Calculations on Mg8Ru4Al3In (space group Imm2, no. 44) with DFT-r2SCAN yield an E_form of -0.2 eV per atom.
With mBEEF, we obtain for Ta2W (space group I4/mmm, no. 139) (remark: doubtful: it includes the strain energy of another functional's geometry) an E_form of -0.1 eV per atom.
With optB86b-vdW, we obtain for Sc3Au2Zn4 (space group C2/m, no. 12) (remark: doubtful: it includes the strain energy of another functional's geometry) an E_form of -0.6 eV per atom.
Calculations on HfMnIrRh (space group F-43m, no. 216) with DFT-PBEsol yield an E_form of -0.5 eV per atom.
Calculations on W4S4Te3Se (space group Cm, no. 8) with rev-vdW-DF2 yield an E_form of -0.5 eV per atom.
With MACE-MPA-0+D3(BJ) (machine-learned potential), we obtain for Cd4HgSeTe4 (space group Imm2) an E_form of -0.3 eV per atom.
With r²SCAN+rVV10, we obtain for Au4Ag3CdIn (space group Cm, no. 8) (remark: doubtful: it includes the strain energy of another functional's geometry) an E_form of -0.1 eV per atom.
Calculations on AgCl4 (space group C2/m, no. 12) with rev-vdW-DF2 yield an E_form of -0.3 eV per atom.